Calculated properties

When a Ga atom (bonded to 4 O; to 5 O without the defect; 2.88 Å from the defect) at interstitial H (charge +1; as a hydroxyl; nearest metals Zn at 2.5 Å, Zn at 2.5 Å, In at 2.8 Å, In at 2.8 Å and Ga at 2.9 Å) in amorphous InGaZnO4 of low density (5.24 g/cm³) is calculated with r²SCAN (remark: not checked against measurements; a learned potential made the glass; includes a lasting rearrangement of the glass; without the cell's charged background, about 0.2 eV higher per unit of positive charge; with the core hole its sign may differ), the Ga 1s binding energy shift in the initial-state approximation, relative to the Ga mean in the pristine film is 0.47 eV and the initial-state Ga 1s core-level binding energy shift relative to the same atom in the defect-free structure is 0.01 eV.
When a Ga atom (with a share of the trapped electrons; neighbours O at 1.90, 1.92 and 1.93 Å; nearest metal Ga at 2.57 Å; 1.55 Å from the defect) at an O vacancy (charge 0; the missing O was bonded to 2 Ga and 1 Zn; nearest metals Ga at 1.5 Å, Ga at 1.8 Å, Zn at 2.7 Å, Ga at 3.4 Å and Zn at 3.5 Å) in amorphous In-Ga-Zn oxide (In:Ga:Zn = 1:3:2) is calculated with r²SCAN (remark: not checked against measurements; a learned potential made the glass; with the core hole its sign may differ), the Ga 1s binding energy shift in the initial-state approximation, relative to the Ga mean in the pristine film is 0.16 eV and the initial-state Ga 1s core-level binding energy shift relative to the same atom in the defect-free structure is 0.47 eV.